{"formula": "bare amorphous HfO2 substrate", "case": "bis(ethylcyclopentadienyl)ruthenium adsorbed, 1.19 nm² cell", "xc": "r2SCAN+rVV10", "remark": "crowded by its periodic images; one patch of a glass that a learned potential made", "μ_cell(after adsorption) − μ_cell(before adsorption), positive for the positive end outward [e Å]": 0.62, "ZPE correction to E_ads [eV]": 0.01, "adsorption entropy ΔS_ads at 250 °C and 1 bar, harmonic approximation [J/(mol K)]": -185}
{"formula": "clean TiN(100)", "case": "H2 adsorbed on a full inhibitor layer of ethanethiol (bound by EtSH → C2H5S* + ½ H2; 5.0 per nm²), 1.78 nm² cell", "xc": "r2SCAN+rVV10", "μ_cell(after adsorption) − μ_cell(before adsorption), positive for the positive end outward [e Å]": -0.01, "ΔΦ_ads [eV]": 0.00, "ZPE correction to E_ads [eV]": 0.15, "adsorption entropy ΔS_ads at 250 °C and 1 bar, harmonic approximation [J/(mol K)]": -115}